Simulation summary

rev-vdW-DF2 gives RuH_ads → Ru_ads + H_ads on RuAl(100), Al-terminated a Ru–H distance in the transition state, breaking bond of 2.16 angstrom, a magnitude of the imaginary vibrational wavenumber at the saddle point, slab kept rigid of 598 cm^-1, a net Bader charge of the adsorbate at the transition state of -2.22 e and a ZPE correction to Ea,fwd of -0.04 eV.
rev-vdW-DF2 predicts that the conversion of adsorbed RuH2 and adsorbed hydrogen into adsorbed RuH and adsorbed H2 on Ru(0001) has a Ru–H distance in the transition state, breaking bond of 2.96 angstrom, a H–H distance of the newly forming bond in the transition structure of 1.17 angstrom, a magnitude of the imaginary vibrational wavenumber at the saddle point, slab kept rigid of 765 cm^-1, a net Bader charge of the adsorbate at the transition state of -0.23 e and a ZPE correction to Ea,fwd of -0.06 eV.